Simulation summary

SCAN gives TiP-type ZrAs (space group P63/mmc) (at 10 GPa) a DOS within ~0.2 eV of EF of 0.268 states/eV per atom.